xenotime YPO4 (I41/amd), temperature: 600 / Boltzmann equation in PET-MAD (on a structure that the potential relaxed and DFT didn't) / MFP below which phonons contribute 50% of κ_lat at 600 K (ML potential, BTE) 18.1 nm
tetragonal SLAO (I4mm), temperature: 600 / Boltzmann equation in PET-MAD (on a structure that the potential relaxed and DFT didn't) / MFP below which phonons contribute 50% of κ_lat at 600 K (ML potential, BTE) 11.2 nm